Simulation summary

Within HSE, SrCaZnAs2 (Cmc21) (+1.6% biaxial strain in the (100) plane, other dimensions held) is found to have a lowest optical phonon at the zone centre (negative if imaginary) of 76.88 cm⁻¹.
Within GGA-PBEsol, wurtzite InN (P63mc) is found to have a lowest optical phonon at the zone centre (negative if imaginary) of 83.91 cm⁻¹.
Within r²SCAN, LaSc2Ga3 intermetallic (P4/mmm) (-0.8% biaxial strain in the (001) plane) is found to have a lowest optical phonon at the zone centre (negative if imaginary) of 77.47 cm⁻¹.
Within GGA-PBEsol, InAlP2 (P-4m2) (at 2 GPa) is found to have a lowest optical phonon at the zone centre (negative if imaginary) of 57.10 cm⁻¹.
TiS (P-62m) was studied in GFN1-xTB (tight binding) (remark: doubtful: it relaxed to a cell whose proportions differ from the given one's by over 8%), where its lowest optical phonon at the zone centre (negative if imaginary) equals 54.52 cm⁻¹.
InTeS (Cmcm) (at 3 GPa) was studied in r²SCAN, where its lowest optical phonon at the zone centre (negative if imaginary) equals -47.67 cm⁻¹.
Within r²SCAN, α-Sr2VO4 (+3% biaxial strain in the (001) plane) (remark: doubtful) is found to have a lowest optical phonon at the zone centre (negative if imaginary) of -95.98 cm⁻¹.
Within GGA-PBEsol, CoCuPd8 intermetallic (Cmmm) (at 6 GPa) is found to have a lowest optical phonon at the zone centre (negative if imaginary) of 94.02 cm⁻¹.
Within GGA-PBEsol, NaBaAgGeSe4 (I-4) (on the lattice of NaBaAgSnSe4) is found to have a lowest optical phonon at the zone centre (negative if imaginary) of 32.29 cm⁻¹.
K2HfBrI5 (I4mm) was studied in GGA-PBEsol, where its lowest optical phonon at the zone centre (negative if imaginary) equals -30.11 cm⁻¹, its mean electronic relative permittivity equals 4.382, its long-wavelength refractive index (mean over directions) equals 2.093 and its birefringence (extraordinary less ordinary index) equals -0.041.
Within r²SCAN, Ge7C (Amm2) is found to have a lowest optical phonon at the zone centre (negative if imaginary) of 61.70 cm⁻¹.
TiSnPt2Se8 (titanium tin platinum selenide) (P2/m) was studied in rVV10, where its lowest optical phonon at the zone centre (negative if imaginary) equals -116.1 cm⁻¹.
Within HSE, MgCd2Te3 (Cmc21) is found to have a lowest optical phonon at the zone centre (negative if imaginary) of 32.63 cm⁻¹.
Within HSE, ordered Zn0.2Cd0.8S0.2Se0.8 (Imm2) (+1.5% shear strain between [100] and [010]) is found to have a lowest optical phonon at the zone centre (negative if imaginary) of 37.01 cm⁻¹.
Nb2TaMo intermetallic (Pmmm) (on the lattice of Nb2WMo) was studied in PET-OMAD-S (machine-learned potential), where its lowest optical phonon at the zone centre (negative if imaginary) equals 133.7 cm⁻¹.
Ti2ZrNi4Sb4 (titanium zirconium nickel antimonide) (I-42m) (+4.5% shear strain between [100] and [001]) was studied in PET-OMat-S (machine-learned potential), where its lowest optical phonon at the zone centre (negative if imaginary) equals 93.21 cm⁻¹.